First-principles data

* Y9Al3S2O (P-3m1): vdW-DF2 (remark: doubtful: the cell and its end members may not have kept one structure) ΔE_mix vs. Pm-3m Y₃AlO and Pm-3m Y₃AlS 4.192 meV atom⁻¹
* ZnMn₂SnO₆ (R3, no. 146), neutral Mn-on-Sn antisite (Mn_Sn), pure-element reservoirs, 40-atom supercell: LDA (remark: doubtful: it includes the strain energy of another functional's geometry) E_form -0.5 eV
* RuNi3InSi7 (Cmc21), far pair: rev-vdW-DF2 electronic DOS in a window of about ±0.4 eV centered on the Fermi energy 0.291 states/eV per atom
* Heusler Co2MnGa (Fm-3m), (110) surface, 6.0 Å film: vdW-DF-cx (remark: doubtful: it includes the strain energy of another functional's geometry) E_surf 2.7 J/m^2
* TiTa2NbMo4 (R-3m), (11-20) surface, 4.5 Å film: r2SCAN mean NN distance 2.627 angstrom, film thickness t from the outermost nuclear positions 2.211 angstrom, shortest nearest-neighbor distance 2.607 angstrom
* NiSb₇Te₆ (P1, no. 1), middle impurity pair: HSE06 (remark: doubtful: it includes the strain energy of another functional's geometry) pair interaction energy (negative = attractive) -1.046 eV
* Sr₂Rh₄GeSb₃ (P-4m2, no. 115), neutral Rh-on-Sb antisite (Rh_Sb) (4-fold site), pure-element reservoirs, 30-atom supercell: PBEsol E_form 1.3 eV
* PtS (P42/mmc), Cd substituting for Pt, 1 in 16: r2SCAN+rVV10 substitution energy 0.1 eV
* fluorite-type PtAl₂ (Fm-3m, no. 225), substitutional Li on the Pt site (Li_Pt), 1-in-16 replacement: LDA electronic DOS in a window of about ±0.4 eV centered on the Fermi energy 0.368 states/eV per atom
* YWN₃ (R3c, no. 161), neutral Y-on-W antisite (Y_W), 40-atom host supercell: optB88-vdW total spin moment per cell 3 μ_B, maximum local spin moment 0.260 μ_B
* chalcopyrite-type AgFeS₂, neutral S-on-Ag antisite (S_Ag), 40-atom host supercell: r2SCAN total spin moment per cell 1 μ_B, maximum local spin moment 3.468 μ_B
* Ba6Ni5O15 (R32), Co substituting for Ni (site 2 of 3), 1 in 5: HSE06 (remark: doubtful: it includes the strain energy of another functional's geometry) substitution energy -0.2 eV
* Mg₃Zr₂Ga₃ (Pmmm, no. 47), neutral Zr vacancy (V_Zr), pure-element reservoirs, 32-atom supercell: rSCAN (remark: doubtful: it includes the strain energy of another functional's geometry) E_form 2.2 eV
* CaAg2GeF8 (Cmmm), neutral Ge-on-Ag antisite, 24-atom cell: DD-RSH-CAM (remark: doubtful) calculated maximum gap around the Fermi energy 4.265 eV
* Rh₅Ge₃ (Pbam, no. 55), (100)-oriented surface, 10.8 Å thick layer: PBEsol work function Φ 4.6 eV
* YCo₂Si₂ (I4/mmm, no. 139), (100)-oriented surface, 5.7 Å thick layer: HISS calculated band gap 0.0 eV
* InAl5N5P (P3m1), neutral O interstitial, 48-atom cell: HSE06 electronic DOS in a window of about ±0.4 eV centered on the Fermi energy 0.027 states/eV per atom
* ScAgGa (P31m), Pt substituting for Ag (next to 3 Ga and 6 Sc), 1 in 9: MACE-MPA-0 (machine-learned potential) substitution energy -2.2 eV
* Hf₄NbC₂N₃ (Cm, no. 8): PBEsol lowest zone-centre optic mode frequency (negative when imaginary) 127.7 cm-1
* L12 Ni₃Al, substitutional Pb on the Ni site (Pb_Ni), 1-in-24 replacement: PBEsol average nearest-neighbor distance at the 12-coordinate dopant site 2.630 angstrom, per-atom volume change ΔV/V_0 3.708 %
* Ti4CoBi2 (C2/c), neutral Co vacancy, 28-atom cell, from the pure elements: BEEF-vdW (remark: doubtful: it includes the strain energy of another functional's geometry) E_form 2.8 eV
* CaIrGa₄ (Pmma, no. 51), (001)-oriented surface, 20.7 Å thick layer: r2SCAN+SOC electronic DOS in a window of about ±0.2 eV centered on the Fermi energy 0.335 states/eV per atom
* TaNiGa (P-62m, no. 189), (10-10)-oriented surface, 5.4 Å thick layer: PBEsol E_surf 2.8 J/m^2
* Zr4TiZn (Cmmm): MACE-MPA-0 (machine-learned potential) lowest zone-centre optic mode frequency (negative when imaginary) 97.24 cm-1